Relaxed structures from a DFT study of cleavage through a sheet of Ag on Cu sites in the (111) plane of Cu (Fm-3m); 9.04 Ag per nm² or 1 per 2 primitive cells of the plane, neutral cell, cut between atomic planes 2.06 Å apart

They can include metastable forms, forms that only their symmetry keeps from distorting, and reference structures, such as a clean host or a free molecule. Many lattices were held, and may come from another functional. Learned potentials proposed many of the starting structures, and made any amorphous part.

A slab (1 Ag and 13 Cu atoms), relaxed in r2SCAN with the first 2 atoms held:
14
Lattice="2.5267 0 0 0 4.3764 0 0 0 24.9" pbc="T T F"
Cu 1.264 0.729 12.439
Cu 0 2.918 12.439
Cu 1.264 0.725 6.288
Cu 0 2.914 6.289
Cu 0 1.456 8.331
Cu 1.264 3.644 8.332
Cu 1.264 2.187 10.381
Cu 0 4.375 10.381
Cu 0 1.457 14.49
Cu 1.264 3.65 14.496
Cu 1.264 2.185 16.532
Cu 0 0.011 16.553
Cu 0 2.91 18.552
Ag 1.264 0.722 18.967

A periodic cell of the crystal with a sheet of the guest (1 Ag and 13 Cu atoms), relaxed in r2SCAN with its height free:
14
Lattice="2.5267 0 0 0 4.3764 0 -1.2634 0.7294 14.7516" pbc="T T T"
Cu 0 2.89 1.142
Cu 1.263 0.735 1.198
Cu 0 1.456 3.238
Cu 1.263 3.637 3.219
Cu 1.263 2.187 5.292
Cu 0 4.373 5.287
Cu 1.263 0.733 7.357
Cu 0 2.919 7.352
Cu 0 1.469 9.425
Cu 1.263 3.649 9.406
Cu 0 4.371 11.446
Cu 1.263 2.216 11.502
Ag 1.263 0.729 13.698
Cu 0 2.918 13.698
